First-principles data

According to HISS, C12Cl8N4S2 in C2/m, No. 12 (P = 1 GPa) has a calculated smallest direct gap of 1.476 eV. According to HSE, NaHCl2 in Pnnm, No. 58 (under uniaxial strain of +1.5% in the [010] direction) has a calculated smallest direct gap of 6.858 eV, a hole mass (harmonic mean over directions) of 1.470 m_e, an energy relative to the unstrained cell of 0.258 meV/atom and a uniaxial stress, positive in tension of 0.294 GPa. At the HSE level, AgHgSI in Pmma (+0.8% biaxial strain in the (001) plane) shows a calculated smallest direct gap of 2.371 eV and a hole mass (harmonic mean over directions) of 1.308 m_e. According to rVV10, C2H12B2N2 in P21/c, No. 14 (P = 6 GPa) has a calculated smallest direct gap of 6.396 eV.